Calculations on cyclo[C(C(C)(CH$_{3}$))CHCC(C)CHCH]* → cyclo[C(C(C)(CH$_{2}$))CHCC(C)CHCH]* + H* on Ru(10-11) with harmonic transition-state theory on r2SCAN+rVV10//rev-vdW-DF2 (remark: the same calculation in rev-vdW-DF2 missed its lab check on barriers) yield a log10 of the rate constant of the forward reaction in s⁻¹ at 200 °C of 5.7, a log10 of the rate constant of the forward reaction in s⁻¹ at 300 °C of 7.0, a log10 of the rate constant of the forward reaction in s⁻¹ at 400 °C of 7.9 and a base-10 logarithm of the per-site reverse rate constant in s⁻¹ at 300 °C and unit coverages of 5.4. Calculations on scission of AlH(CH$_{3}$)$_{2}$Cl* into Al(CH$_{3}$)$_{2}$Cl* and H* on γ-TiAl(110) terminated by Al with harmonic transition-state theory on optB88-vdW//rev-vdW-DF2 (remark: the same calculation in rev-vdW-DF2 missed its lab check on barriers; a bond is so stretched that an adsorbate may be little more than its pieces; the saddle has no imaginary mode on a rigid slab) yield a log10 of the rate constant of the forward reaction in s⁻¹ at 200 °C of 12.2, a log10 of the rate constant of the forward reaction in s⁻¹ at 300 °C of 12.2 and a log10 of the rate constant of the forward reaction in s⁻¹ at 400 °C of 12.2. With harmonic transition-state theory on r2SCAN+rVV10//rev-vdW-DF2, we obtain for the reaction Co(CH2CHCH2)(CO)* → Co(CO)* + CH2CHCH2* on Co/Si-terminated CoSi2(110) (remark: the same calculation in rev-vdW-DF2 missed its lab check on barriers; a much lower path may exist) a log10 of the rate constant of the forward reaction in s⁻¹ at 200 °C of -0.8, a log10 of the rate constant of the forward reaction in s⁻¹ at 300 °C of 1.5, a log10 of the rate constant of the forward reaction in s⁻¹ at 400 °C of 3.1 and a base-10 logarithm of the per-site reverse rate constant in s⁻¹ at 300 °C and unit coverages of -11.3. With harmonic transition-state theory on RPBE//rev-vdW-DF2, we obtain for the reaction SiI4* → SiI3* + I* on Si-terminated tetragonal MoSi2(112) (remark: an adsorbate has partly split; the saddle is mainly another motion than the bond's breaking) a log10 of the rate constant of the forward reaction in s⁻¹ at 200 °C of 5.1, a log10 of the rate constant of the forward reaction in s⁻¹ at 300 °C of 6.3 and a log10 of the rate constant of the forward reaction in s⁻¹ at 400 °C of 7.2. Calculations on the conversion of Al(N(CH3)2)2* and RhCl3* into Al(N(CH3)2)2Cl* and RhCl2* on aluminum/rhodium-terminated RhAl(110) with harmonic transition-state theory on r2SCAN+rVV10//rev-vdW-DF2 (remark: the same calculation in rev-vdW-DF2 missed its lab check on barriers; the path may rise further; only an estimate, as no saddle converged) yield a log10 of the site-normalized forward rate constant in s⁻¹ at unit coverages, 200 °C of 9.5, a log10 of the site-normalized forward rate constant in s⁻¹ at unit coverages, 300 °C of 10.2, a log10 of the site-normalized forward rate constant in s⁻¹ at unit coverages, 400 °C of 10.6 and a base-10 logarithm of the per-site reverse rate constant in s⁻¹ at 300 °C and unit coverages of 2.1. Calculations on IrH(PF$_{3}$)$_{2}$_ad → Ir(PF$_{3}$)$_{2}$_ad + H_ad on IrSi (011) (Si-terminated, axes b < a < c) with harmonic transition-state theory on optB88-vdW//rev-vdW-DF2 (remark: the same calculation in rev-vdW-DF2 missed its lab check on barriers) yield a log10 of the rate constant of the forward reaction in s⁻¹ at 200 °C of 8.8, a log10 of the rate constant of the forward reaction in s⁻¹ at 300 °C of 9.6, a log10 of the rate constant of the forward reaction in s⁻¹ at 400 °C of 10.1 and a base-10 logarithm of the per-site reverse rate constant in s⁻¹ at 300 °C and unit coverages of 8.5. With harmonic transition-state theory on optB88-vdW//rev-vdW-DF2, we obtain for CHCC* → CH* + C2* on TiSi$_{2}$(021) (C49, Si-term., a < c < b) (remark: the same calculation in rev-vdW-DF2 missed its lab check on barriers) a log10 of the rate constant of the forward reaction in s⁻¹ at 200 °C of -2.5, a log10 of the rate constant of the forward reaction in s⁻¹ at 300 °C of 0.2, a log10 of the rate constant of the forward reaction in s⁻¹ at 400 °C of 2.1 and a base-10 logarithm of the per-site reverse rate constant in s⁻¹ at 300 °C and unit coverages of 1.7. With harmonic transition-state theory on r2SCAN+rVV10//rev-vdW-DF2, we obtain for CHCHCHC(ads) → CCHCHC(ads) + H(ads) on TiN(100) with mixed N/Ti termination (remark: the same calculation in rev-vdW-DF2 missed its lab check on barriers) a log10 of the rate constant of the forward reaction in s⁻¹ at 200 °C of -2.0, a log10 of the rate constant of the forward reaction in s⁻¹ at 300 °C of 0.5, a log10 of the rate constant of the forward reaction in s⁻¹ at 400 °C of 2.3 and a base-10 logarithm of the per-site reverse rate constant in s⁻¹ at 300 °C and unit coverages of 9.1.